Calculations on interstitial Al in corundum (Al$_2$O$_3$) (charge 0, spin 1/2, about C3 symmetry, nucleus: O with 4 Al at 1.83 to 2.02 Å, 3.67 Å from the atom with the most spin, mean of 3 alike) with PBEsol on HSE06 geometries (remark: the state is in doubt) yield an isotropic ¹⁷O hyperfine constant A$_{iso}$ of -6.35 MHz, a ¹⁷O dipolar hyperfine coupling T (A∥ = a$_{iso}$ + 2T) of -0.41 MHz, an electric quadrupole interaction constant eQV_zz/h of O-17 of 1.89 MHz and a spin-up minus spin-down electron count in the atom's Voronoi cell of 0.003 electrons.